{"formula": "PtVSe4", "sg": "Cm, #8", "xc": "r2SCAN+rVV10", "in-plane hole effective mass [m_0]": 1.5, "hole density-of-states effective mass [m_0]": 1.2, "effective valence band density of states (300 K) [cm⁻³]": 3.3e+19, "spacing between the uppermost valence band and the next one of like spin [eV]": 0.29, "depth of the opposite-spin valence-band top below the VBM [eV]": 0.12}